Calculated properties

Crystal, Space group, System, Functional, Remark, Mean electron effective mass [m_e], experiment
W3MoSe8, Pmm2, -, GFN1-xTB (tight binding), -, 0.68, -
AlB3N3P, Pmm2, at 4.5 GPa, PBE+D3(BJ), -, 0.35, -
MoW3SSe7, P3m1, -1% biaxial strain in the (0001) plane, GFN1-xTB (tight binding), doubtful: it relaxed to a cell whose proportions differ from the given one's by over 8%, 0.62, -
GeSiO4, Fmmm, at 16 GPa, GGA-PBEsol, -, 0.62, -
HfSiO4, Fmmm, -1.2% biaxial strain in the (100) plane, GGA-PBEsol, -, 0.74, -
glaserite NaK3S2O8, -, -1.2% biaxial strain in the (10-10) plane, optB88-vdW, -, 0.51, -
3C-SiC, F-43m, +2% uniaxial strain along [110], GFN1-xTB (tight binding), -, 0.44, "unstrained SiC (zincblende, F-43m): electron mass 0.31 m_e"
zinc-blende SiGe, F-43m, +2% uniaxial strain along [111], DFT-LDA, "doubtful: the k-points may have missed a band edge, or a crossing of bands", 0.27, -
WPb2TeO8, I-4, on the lattice of Ba2WTeO8, LAK, -, 1.25, -
Zn5SSe4, R3m, +0.5% biaxial strain in the (0001) plane, WC, -, 0.11, -
SiWO5, I4mm, -, GGA-PBEsol, doubtful, 1.06, -
V6Na3N11, P4bm, -1% uniaxial strain along [100], r²SCAN, -, 1.63, -
La2ScAlO6, P4/mmm, -, GGA-PBE, -, 0.59, -
LiAsO3, R-3c, +0.5% biaxial strain in the (0001) plane, GLLB-SC, -, 0.55, -
GeSi7C8, P3m1, +0.75% uniaxial strain along [0001], GGA-PBE, -, 0.36, -
PtSe2, -, "sheet, +1% uniaxial strain in its plane, at right angles to a shortest lattice vector, other dimensions held", LDA (VWN), doubtful, 0.28, -
Zn2Cl3Br, P-6m2, -, GGA-PBE, -, 0.22, -
AgNa3S2, Ibam, "+1% biaxial strain in the (001) plane, other dimensions held", RPBE, -, 0.37, -
Cd5HgTe6, Cm, -, SCAN, -, 0.05, -
antifluorite Li2S, Fm-3m, -, PBE+D3, -, 0.40, -
Hf2GeSiO8, I-4, -, GGA-PBE, -, 1.32, -
Al2CS, P3m1, -, PBE+D3(BJ), -, 0.38, -
Y2O3, R-3c, "+1.5% biaxial strain in the (0001) plane, other dimensions held", GGA-PBEsol, -, 0.47, -
Li8ZrO6, R-3, -, GGA-PBEsol, doubtful, 1.81, -